Task: estimate the PBEsol result for the (10-10) surface of ZrNi3Zn2 in P-3m1 (3.6 Å film).
Answer: DOS within ~0.2 eV of E_F 0.455 states/eV per atom

Q: What does PET-OMat-S+D3(BJ) (machine-learned potential) give for Ag at the Pt position (Ag_Pt) in Cs2PtH4 in P4_2/mnm (1 of 4 replaced)?
A: The substitution energy E_sub is 2.70 eV.

Task: estimate the Hartree-Fock result for P substituting for O (2-fold site) in Rb3NaW2O8 in P-3m1 (1 in 16).
Answer: total spin moment m_s of the cell 1 Bohr magnetons and largest single-site spin moment (m_max) 0.489 Bohr magnetons

Task: estimate the LDA result for a (001)-oriented surface of ZrIr in Cmcm (4.3 Å thick layer).
Answer: DOS within ~0.2 eV of E_F 0.635 states/eV per atom

Task: estimate the r²SCAN result for Ba2SrV3O9 in P-3m1.
Answer: net magnetization 0.20 μB per atom

Q: What does PBEsol give for S at the Br position (S_Br) (site 1 of 2) in KTlPb2Br6 in R3 (1 of 18 replaced)?
A: The calculated largest gap near E_F is 1.876 eV and the calculated HOMO-LUMO energy gap ΔE_HL is 0.047 eV.

Q: What does N12-SX give for the (11-20) surface of layered LiRhO2 in R-3m (9.1 Å film)?
A: The ionisation energy is 4.79 eV.

Task: estimate the r²SCAN result for Ni at the Pd position (Ni_Pd) in MgPtPd2 in P4/mmm (1 of 16 replaced).
Answer: DOS within ~0.4 eV of E_F 0.748 states/eV per atom, DOS spin polarization near E_F -8.90 %, total spin moment m_s of the cell 2.949 Bohr magnetons and largest single-site spin moment (m_max) 1.014 Bohr magnetons